amorphous InGaZnO4, Zn atom (bonded to 4 O; 2.96 Å from the defect) at an O vacancy holding two H (charge 0; as two H on metals; the missing O was bonded to 1 In and 2 Ga; nearest metals Ga at 2.0 Å, Ga at 2.0 Å, In at 2.4 Å, Zn at 2.9 Å and Zn at 3.0 Å) by r²SCAN (remark: such values missed their lab check; a learned potential made the glass) → ⁶⁷Zn quadrupole coupling constant (C_Q) -25.0 MHz, EFG tensor asymmetry 0.74